formula; symmetry; theory; result
KBaP; Pnma; r2SCAN+rVV10; net magnetization 0.00 μB/atom
CdSnF4; Aem2; r2SCAN+rVV10; computed direct gap E_g^dir 3.10 eV
Zn2ScGaO5; R3m; HSE06 hybrid DFT; computed electronic band gap 3.86 eV
Li3Al2Nb3O12; R-3; r2SCAN meta-GGA; computed electronic band gap 3.34 eV